[r²SCAN+rVV10, for one domain at 0 K] Ba4OI3Cl3 (P63mc, No. 186): magnitude of the longitudinal piezoelectric coefficient d_33 along c = 33.3 pC/N
[a symmetry test for piezoelectricity] barium metatantalate (P4/mmm, No. 123): magnitude of the longitudinal piezoelectric coefficient d_33 along c = 0.0 pC/N, maximum thickness-mode coupling k_t² for longitudinal bulk acoustic waves = 0.0 %, highest longitudinal piezoelectric charge constant = 0.0 pC/N, maximum longitudinal piezoelectric constant e_33 = 0.00 C m⁻², largest thin-film transverse piezoelectric coefficient e31,f = 0.00 C m⁻², piezoelectric voltage coefficient g_33 along the direction of its maximum = 0 mV m/N
[r²SCAN+rVV10, for one domain at 0 K] Rb2SbCl5 (I4mm, No. 107): magnitude of the longitudinal piezoelectric coefficient d_33 along c = 0.3 pC/N
[r²SCAN, for one domain at 0 K] RhBaLiF6 (P312, No. 149): magnitude of the longitudinal piezoelectric coefficient d_33 along c = 0.0 pC/N
[PBEsol, for one domain at 0 K] SrSmO4B (R32, No. 155): magnitude of the longitudinal piezoelectric coefficient d_33 along c = 0.0 pC/N
[r²SCAN, for one domain at 0 K] VBaLiO4 (I-4, No. 82): magnitude of the longitudinal piezoelectric coefficient d_33 along c = 0.0 pC/N
[r²SCAN, for one domain at 0 K] γ-silver iodide: magnitude of the longitudinal piezoelectric coefficient d_33 along c = 0.0 pC/N
[r²SCAN+rVV10, for one domain at 0 K] WBa3O5Cl2 (Imm2, No. 44): magnitude of the longitudinal piezoelectric coefficient d_33 along c = 28.9 pC/N
[r²SCAN, for one domain at 0 K] Cr2TbLiO8 (P-4n2, No. 118): magnitude of the longitudinal piezoelectric coefficient d_33 along c = 0.0 pC/N
[r²SCAN, for one domain at 0 K] rhombohedral sodium niobate (R3c, No. 161): magnitude of the longitudinal piezoelectric coefficient d_33 along c = 15.7 pC/N
[a symmetry test for piezoelectricity] SnZrF6 (R-3, No. 148): magnitude of the longitudinal piezoelectric coefficient d_33 along c = 0.0 pC/N, maximum thickness-mode coupling k_t² for longitudinal bulk acoustic waves = 0.0 %, highest longitudinal piezoelectric charge constant = 0.0 pC/N, maximum longitudinal piezoelectric constant e_33 = 0.00 C m⁻², largest thin-film transverse piezoelectric coefficient e31,f = 0.00 C m⁻², piezoelectric voltage coefficient g_33 along the direction of its maximum = 0 mV m/N
[r²SCAN, for one domain at 0 K] alpha-quartz germanium dioxide: magnitude of the longitudinal piezoelectric coefficient d_33 along c = 0.0 pC/N
[a symmetry test for piezoelectricity] ordered K0.5Na0.5IO3 (P21/c, No. 14): magnitude of the longitudinal piezoelectric coefficient d_33 along c = 0.0 pC/N, maximum thickness-mode coupling k_t² for longitudinal bulk acoustic waves = 0.0 %, highest longitudinal piezoelectric charge constant = 0.0 pC/N, maximum longitudinal piezoelectric constant e_33 = 0.00 C m⁻², largest thin-film transverse piezoelectric coefficient e31,f = 0.00 C m⁻², piezoelectric voltage coefficient g_33 along the direction of its maximum = 0 mV m/N
[r²SCAN, for one domain at 0 K] sodium gallate (I-42d, No. 122): magnitude of the longitudinal piezoelectric coefficient d_33 along c = 0.0 pC/N
[r²SCAN+rVV10, for one domain at 0 K] BaSrMg2S4 (Cm): magnitude of the longitudinal piezoelectric coefficient d_33 along c = 6.0 pC/N
[PBEsol, for one domain at 0 K] NaGeBr3 (R3c, No. 161): magnitude of the longitudinal piezoelectric coefficient d_33 along c = 113.3 pC/N
[r²SCAN+rVV10, for one domain at 0 K] GaZnON (Pmn21, No. 31): magnitude of the longitudinal piezoelectric coefficient d_33 along c = 5.0 pC/N
[r²SCAN, for one domain at 0 K] NaSeO2F (Cc, No. 9): magnitude of the longitudinal piezoelectric coefficient d_33 along c = 4.1 pC/N
[r²SCAN, for one domain at 0 K] RhO(OH) (Pmn21): magnitude of the longitudinal piezoelectric coefficient d_33 along c = 0.8 pC/N
[r²SCAN, for one domain at 0 K] KZnCO3F (P-6, No. 174): magnitude of the longitudinal piezoelectric coefficient d_33 along c = 0.0 pC/N
[r²SCAN, for one domain at 0 K] Ca2SbO6H3 (Pmn21, No. 31): magnitude of the longitudinal piezoelectric coefficient d_33 along c = 7.7 pC/N
[r²SCAN+rVV10, for one domain at 0 K] sodium thioarsenite (P213, No. 198): magnitude of the longitudinal piezoelectric coefficient d_33 along c = 0.0 pC/N
[r²SCAN, for one domain at 0 K] TiSrLi2O4 (I-42m, No. 121): magnitude of the longitudinal piezoelectric coefficient d_33 along c = 0.0 pC/N
[r²SCAN, for one domain at 0 K] MoBa2O5 (P4mm, No. 99): magnitude of the longitudinal piezoelectric coefficient d_33 along c = 22.6 pC/N
[r²SCAN, for one domain at 0 K] GaMgCa2N3 (Cm, No. 8): magnitude of the longitudinal piezoelectric coefficient d_33 along c = 0.9 pC/N
[a symmetry test for piezoelectricity] Na3SbAs2F18 (R-3, No. 148): magnitude of the longitudinal piezoelectric coefficient d_33 along c = 0.0 pC/N, maximum thickness-mode coupling k_t² for longitudinal bulk acoustic waves = 0.0 %, highest longitudinal piezoelectric charge constant = 0.0 pC/N, maximum longitudinal piezoelectric constant e_33 = 0.00 C m⁻², largest thin-film transverse piezoelectric coefficient e31,f = 0.00 C m⁻², piezoelectric voltage coefficient g_33 along the direction of its maximum = 0 mV m/N
[r²SCAN, for one domain at 0 K] SnAgLa3S7 (P63, No. 173): magnitude of the longitudinal piezoelectric coefficient d_33 along c = 30.2 pC/N
[r²SCAN, for one domain at 0 K] CuEr3SiS7 (P63, No. 173): magnitude of the longitudinal piezoelectric coefficient d_33 along c = 45.9 pC/N
[r²SCAN, for one domain at 0 K] BiYO2Se (I4mm, No. 107): magnitude of the longitudinal piezoelectric coefficient d_33 along c = 8.7 pC/N
[PBEsol, for one domain at 0 K] dilithium hydrogen phosphate (Pmn21, No. 31): magnitude of the longitudinal piezoelectric coefficient d_33 along c = 26.5 pC/N
[r²SCAN, for one domain at 0 K] SrAcAlO4 (I4mm): magnitude of the longitudinal piezoelectric coefficient d_33 along c = 24.7 pC/N
[r²SCAN, for one domain at 0 K] W3Ta5Li5O24 (R3, No. 146): magnitude of the longitudinal piezoelectric coefficient d_33 along c = 8.7 pC/N